Simulation summary

At the r2SCAN level, CaNb2N2 (R-3m) shows a net spin moment of 0.00 Bohr magnetons per atom.
At the r2SCANh level, MnO (I-4m2) shows a net spin moment of 0.00 Bohr magnetons per atom.
At the r2SCAN level, titanium nickel zinc antimonide (TiNi2ZnSb2) (R3m) shows a net spin moment of 0.00 Bohr magnetons per atom.
According to r2SCAN, the Rb-Sr-Tl-Sn compound Rb3SrTlSn3 (Cmc21) has a net spin moment of 0.00 Bohr magnetons per atom.
At the r2SCAN level, potassium copper nickel sulfide (K4CuNiS4) (I222) shows a net spin moment of 0.00 Bohr magnetons per atom.
According to r2SCAN+U, CsMnSbO4 (P4/nmm) has a net spin moment of 0.00 Bohr magnetons per atom.
At the r2SCAN+rVV10 level, ScAl(OH)6 (Pc) shows a net spin moment of 0.00 Bohr magnetons per atom.
According to PBE, Th2S3-type Ti2O3 has a net spin moment of 0.00 Bohr magnetons per atom.
At the HSE06 level, K2S2O7 (P1) shows a net spin moment of 0.00 Bohr magnetons per atom.
At the r2SCAN+rVV10 level, ScHO (F-43m) shows a net spin moment of 0.00 Bohr magnetons per atom.
At the PBE level, lanthanum osmium carbide (LaOsC) (P42/mmc) shows a net spin moment of 0.00 Bohr magnetons per atom.
At the r2SCAN level, NiBC3N3 (Imma) (remark: the magnetic order is undecided) shows a net spin moment of 0.08 Bohr magnetons per atom.
According to r2SCAN, magnesium osmium phosphide (MgOs2P2) (I4/mmm) has a net spin moment of 0.00 Bohr magnetons per atom.
At the r2SCAN level, the U-Pt compound UPt2 (Cmcm) shows a net spin moment of 0.00 Bohr magnetons per atom.
According to r2SCAN, Ca2SbN3 (C2/m) has a net spin moment of 0.00 Bohr magnetons per atom.
At the r2SCAN level, WSbO5F (Imma) shows a net spin moment of 0.00 Bohr magnetons per atom.
According to r2SCAN+rVV10, potassium copper oxide (KCu2O4) (C2/m) has a net spin moment of 0.14 Bohr magnetons per atom.
According to r2SCAN+U, RbMo2Br4Cl3 (C2) has a net spin moment of 0.00 Bohr magnetons per atom.
At the r2SCAN level, cerium manganese carbide (CeMnC) (P42/mmc) shows a net spin moment of 0.00 Bohr magnetons per atom.
At the r2SCAN+rVV10 level, Ac2O2(NO3)I (P4bm) shows a net spin moment of 0.00 Bohr magnetons per atom.
According to PBE, the Ce-Ni-Al compound CeNi2Al3 (P6/mmm) has a net spin moment of 0.00 Bohr magnetons per atom.
According to PBE, Cs2CdBr4 (Ama2) has a net spin moment of 0.00 Bohr magnetons per atom.
According to r2SCAN+rVV10, silver platinum bromide (Ag2PtBr5) (P-1) has a net spin moment of 0.00 Bohr magnetons per atom.
According to r2SCAN, lutetium aluminum oxide (LuAlO3) (Cmcm) has a net spin moment of 0.00 Bohr magnetons per atom.
According to r2SCAN, NeSi3O6 (R-3m) has a net spin moment of 0.00 Bohr magnetons per atom.
According to r2SCAN, lithium aluminum arsenide (Li9Al4As7) (F-43m) has a net spin moment of 0.00 Bohr magnetons per atom.
At the r2SCAN+rVV10 level, the K-Cd-Bi compound K3Cd2Bi3 (Cmcm) shows a net spin moment of 0.00 Bohr magnetons per atom.
At the PBE level, the Ti-Rh-Zn compound Ti6RhZn (Pm-3) shows a net spin moment of 0.00 Bohr magnetons per atom.
According to r2SCAN, lanthanum gold antimonide (La2Au6Sb3) (R-3m) has a net spin moment of 0.00 Bohr magnetons per atom.
At the r2SCAN+rVV10 level, lanthanum tin chloride (La2SnCl2) (R-3m) shows a net spin moment of 0.00 Bohr magnetons per atom.
At the r2SCAN level, thulium lutetium scandium oxide (Tm2LuScO6) (R3) (remark: 4f moments left out) shows a net spin moment of 0.00 Bohr magnetons per atom.
According to r2SCAN+U, calcium manganese chloride (CaMnCl4) (Fdd2) has a net spin moment of 0.00 Bohr magnetons per atom.